crystal; space group; system; theory; result
ordered In0.5Ga0.5S0.5Se0.5; Cm; -; rVV10; hole mass (harmonic mean over directions) 0.149 m_e
TiZnAl; Immm; -; r2SCAN; energy of formation -0.36 eV/atom
Rb2NaTeH; P4/mmm; -; PET-OMat-S (machine-learned potential); bulk modulus 15 GPa
Ru2IrNi2Al5; P4mm; ε_[100] = -3%, uniaxial; HSE06; calculated band gap 0.00 eV